Calculated properties

With r2SCAN+rVV10, we obtain for an S atom (bonded to 2 O, and to Ru of the surface) of intact adsorbed SO2 on clean Ru(0001) (surface concentration Γ = 0.99 nm⁻²) a length of the S–O bond of 1.57 Å, a S–Ru(surf) bond length of 2.35 Å and a vertical offset Δz from the highest non-H atom of the pre-adsorption surface of 2.2 Å.